First-principles data

hybrid DFT (HSE06) run on Ba3As2Se6 in R3c finished: calculated Eg^dir = 2.75 eV, bandgap calculated with spin–orbit coupling (SOC) = 2.64 eV
DFT (r2SCAN) run on monoclinic Gd2O3 in C2/m, #12 finished: E_form = -3.7 eV atom⁻¹ [experiment: formation enthalpy -1819.6 kJ/mol (monoclinic, 298 K)]